Computed values

According to ωB97M(2)//PBE0-D3(BJ), the gas-phase reaction CrI → Cr + I has a BDE at 298 K of 265.2 kJ/mol.
According to PBE0-D3(BJ), the gas-phase reaction TaCl2(OiPr)3 → TaCl(OiPr)3 + Cl has a BDE at 298 K of 435.9 kJ/mol and a ΔS_rxn at 298 K and 1 bar of 147 J/(mol K).